Calculated properties

* hexagonal MoNi2 [P6/mmm, No. 191]: PET-OMat-S (machine-learned potential) softest optical mode frequency at q = 0 (negative if unstable) 70.00 cm-1
* RbTlI2 [R3m]: PBEsol softest optical mode frequency at q = 0 (negative if unstable) 39.18 cm-1
* tetragonal CoAgCu4 [P4mm, No. 99]: EAM (force field) softest optical mode frequency at q = 0 (negative if unstable) 67.59 cm-1
* tetragonal Sc4Co [I4/m, No. 87]: LDA softest optical mode frequency at q = 0 (negative if unstable) 81.72 cm-1